[HISS] near-interface O vacancy in polar-face SiO2/4H-SiC interface model 3, a-SiO2/4H-SiC(000-1) C-face, interface 2, 5.2 Å into the a-SiO2, site bonded to 2 Si (remark: one site in one model; not converged with the cell's size; the same calculation in HSE06 missed its lab check): (+2/0) charge transition level above the VBM of 4H-SiC = 1.02 eV